Simulation summary

cyclo[C(CH2)CHCHCHCH] adsorbed on Hf/N-terminated HfN(100)
functional: rev-vdW-DF2
smallest bond length between C of the adsorbate and Hf of the surface: 2.34 angstrom
largest C-C bond length inside the adsorbate: 1.46 angstrom